DFT results

At the ωB97X-D3(BJ) level, gaseous SnCl3(NEt2) (name: trichloro(diethylamido)tin) shows a maximum Cl–Sn–N valence angle of 114 degrees.

At the ωB97X-D3(BJ) level, gaseous SnCl3(NMe2) (name: trichloro(dimethylamido)tin) shows a maximum Cl–Sn–N valence angle of 114 degrees.

According to ωB97X-D3(BJ), gaseous SnCl3(NiPr2) (name: trichloro(diisopropylamido)tin) has a maximum Cl–Sn–N valence angle of 116 degrees.

According to ωB97X-D3(BJ), gaseous SnCl4(NH3)⁺ (doublet, cation of: amminetetrachlorotin) has a maximum Cl–Sn–N valence angle of 156 degrees.

According to ωB97X-D3(BJ), gaseous SnCl3(NC4H8)⁻ (doublet, anion of: trichloro(pyrrolidino)tin) has a maximum Cl–Sn–N valence angle of 99 degrees.